First-principles data

| Crystal | Case | Method | Remark | Vertical defect level above the valence band edge of amorphous Si3N4, charge state +1 to 0 [eV] | Lattice relaxation energy following the vertical +1 → 0 transition [eV] | 1D configuration coordinate offset ΔQ, charge states +1/0 [amu^½ Å] |
|---|---|---|---|---|---|---|
| near-interface N_O in the SiO2/Si3N4 system | 5.2 Å into the amorphous SiO2 from interface 2, at a site bonded to 2 Si | HSE | one site in one model; one charge is only metastable; this method missed its lab check; includes rebonding | 3.72 | 4.82 | 5.6 |